Density: theory against experiment

wurtzstannite Cu2MnGeSe4. Calculations give 5.19 g/cm³ with HSE06 and 5.3 g/cm³ with r2SCAN. Measurements give 5.26 g/cm³ (orthorhombic, calculated from lattice parameters), 5.29 g/cm³ (orthorhombic, calculated from lattice parameters) and 5.27 g/cm³ (orthorhombic, experimental density).

BaNd2S4 (Pnma). Calculations give 4.91 g/cm³ with r²SCAN+rVV10, 4.77 g/cm³ with HSE06 and 4.75 g/cm³ with r2SCAN. In the lab it is 4.83 g/cm³ (CaFe2O4 type, X-ray density).

hexagonal K3As. Calculations give 2.12 g/cm³ with HSE06 and 2.064 g/cm³ with PBE. Measurements give 2.14 g/cm³ (hexagonal, calculated from crystal structure).

IO2 (P21/c). Calculations give 5.56 g/cm³ with r²SCAN+rVV10 and 5.27 g/cm³ with r2SCAN. Measurements give 4.97 g/cm³.